DFT results

When a vanadium atom occupying a Ta lattice site (4-fold site) in ordered Ta$_5$Ge$_{2.5}$Si$_{0.5}$ (F222) (1 of 20 replaced) is calculated with DFT-PBEsol, the average DOS within approximately ±0.4 eV of the Fermi level is 0.403 states/eV per atom.
When intermetallic Ti$_4$Ir$_3$(0001) (P6$_3$/m) (11.0 Å thick layer) is calculated with r²SCAN+SOC, the work function φ is 4.33 eV.
We ran DFT-r2SCAN on Hf substituting for Zr in ZrTa2NbN4 (P4mm) (1 in 4) and found that its length of lattice vector a is 3.107 Å, its lattice constant c is 9.086 Å, its avg. dopant–NN distance (6 neighbors) is 2.224 Å and its change in cell volume per atom is -0.211 %.
We ran DFT-HSE06 on Se substituting for P in chalcopyrite ZnGeP2 (I-42d) (1 in 16) and found that its calculated widest band gap in the vicinity of the Fermi level is 1.296 eV and its calculated HOMO-LUMO energy gap ΔE$_{HL}$ is 0.000 eV. Experimentally, undoped ZnGeP2 (I-42d) has a band gap of 2.2 eV.
When a (11$\bar{2}$0)-oriented slab of ordered Mg$_{0.25}$Cd$_{0.5}$Hg$_{0.25}$Te (ca. 9 Å thick) is calculated with DFT (LDA), the valence band maximum below the vacuum level is 5.46 eV.
When intermetallic SrPtZn(11$\bar{2}$0) (P$\bar{6}$m2) (10.8 Å thick layer) is calculated with DFT-PBEsol, the surface energy per unit area is 0.98 J m⁻².
We ran HSE12 on A15 Ta$_3$Au and found that its average DOS within approximately ±0.4 eV of the Fermi level is 0.786 states/eV per atom.
When a neutral Pt vacancy (site 4 of 4) in intermetallic YPt$_9$Ga$_2$ (P4/mmm) (24-atom host supercell) is calculated with HSEsol, the average DOS within approximately ±0.4 eV of the Fermi level is 0.458 states/eV per atom.
When a Mg atom occupying a Sn lattice site in stannite Cu$_2$HgSnSe$_4$ (I$\bar{4}$2m) (1 of 4 replaced) is calculated with DFT (LDA) (remark: doubtful: it includes the strain energy of another functional's geometry), the substitutional energy is -0.92 eV.
We ran optB88-vdW on B$_5$P$_3$AsSb (R3m) and found that its calculated widest band gap in the vicinity of the Fermi level is 0.356 eV and its calculated HOMO-LUMO energy gap ΔE$_{HL}$ is 0.356 eV.
When Ni$_5$Ge (nickel germanide) (Cmmm) is calculated with MACE-MPA-0 (machine-learned potential), the bulk modulus B is 191 GPa.
We ran DFT-r2SCAN on intermetallic Fe$_3$Co$_2$Ni(11$\bar{2}$0) (P3m1) (4.9 Å thick layer) (remark: not the ground state) and found that its work function φ is 4.19 eV.
When a Pr atom occupying a La lattice site in Mg$_2$LaNbN$_4$ (magnesium lanthanum niobium nitride) (Pmn2$_1$) (1 of 4 replaced) is calculated with TM, the total spin moment per cell is 2 μB and the largest on-site spin moment is 1.862 μB.
We ran DFT-HSE06 on Ti$_4$GeC$_2$Bi(11$\bar{2}$0) (P$\bar{6}$m2) (4.7 Å thick layer) (remark: doubtful: it includes the strain energy of another functional's geometry) and found that its surface energy per unit area is 1.88 J m⁻².
When the (100) surface of TiNb3C2N2 (I4/mmm) (8.8 Å film) is calculated with PET-OMat-S (machine-learned potential), the surface energy per unit area is 0.99 J m⁻².
When an isolated sheet of ordered Hf$_{0.6}$Zr$_{0.4}$S$_{0.8}$Se$_{1.2}$ is calculated with HISS, the calculated widest band gap in the vicinity of the Fermi level is 1.817 eV and the calculated HOMO-LUMO energy gap ΔE$_{HL}$ is 1.817 eV.
When scheelite lutetium orthovanadate(1 0 1) (4.5 Å thick layer) is calculated with HISS, the valence band maximum below the vacuum level is 8.75 eV.
When intermetallic TaNi(0 0 1) (P4/nmm) (11.5 Å thick layer) is calculated with r²SCAN+rVV10, the average DOS within approximately ±0.2 eV of the Fermi level is 0.765 states/eV per atom.
We ran DFT-PBEsol on the (11-20) surface of KInSbH (R3m) (9.1 Å film) and found that its E$_{vac}$ − E$_{CBM}$ is 2.97 eV.
When a (100) film of MgLa2P2 (about 12 Å thick (on the ordered crystal's own axes), with Y for the outermost La) is calculated with PBEsol+SOC, the work function φ is 2.96 eV.
We ran rev-vdW-DF2 on a neutral Ca-on-Ba antisite defect (site 2 of 2) in ordered Ba$_{0.75}$Ca$_{0.25}$F$_2$ (I4/mmm) (24-atom host supercell) and found that its calculated widest band gap in the vicinity of the Fermi level is 6.184 eV and its calculated HOMO-LUMO energy gap ΔE$_{HL}$ is 6.184 eV.
When a Be atom occupying a S lattice site in orthorhombic indium monosulfide (Pnnm) (1 of 16 replaced) is calculated with DFT-PBEsol, the avg. dopant–NN distance (3 neighbors) is 2.342 Å and the change in cell volume per atom is 2.619 %.
We ran DFT-r2SCAN on Al substituting for Ge in Sc4Ge2O (I4/mmm) (1 in 10) and found that its length of lattice vector a is 4.158 Å, its lattice constant c is 14.74 Å, its avg. dopant–NN distance (9 neighbors) is 2.959 Å and its change in cell volume per atom is 0.627 %.
When a neutral Ta vacancy in Ta2Mn (I4/mmm) (27-atom cell) is calculated with DFT-HSE06, the average DOS within approximately ±0.4 eV of the Fermi level is 0.498 states/eV per atom.